amorphous InGaZnO4, O atom (bonded to 2 Ga and 1 Zn at 1.85 to 1.93 Å), defect-free quenched configuration #5 by LAK on r2SCAN geometries (remark: such values missed their lab check; a learned potential made the glass) => NQCC C_Q for ¹⁷O 5.33 MHz
amorphous In-Ga-Zn oxide (In:Ga:Zn = 5:1:6), O atom (bonded to 2 In and 1 Zn; to 2 In and 2 Zn without the defect; 2.94 Å from the defect) at interstitial H (charge -1; as H on metal; nearest metals Zn at 1.6 Å, Zn at 1.7 Å, In at 2.7 Å, In at 3.4 Å and Ga at 3.6 Å) by HSE06 on r2SCAN geometries (remark: such values missed their lab check; a learned potential made the glass; usually not the lowest form at this charge; includes a lasting rearrangement of the glass) => NQCC C_Q for ¹⁷O 4.75 MHz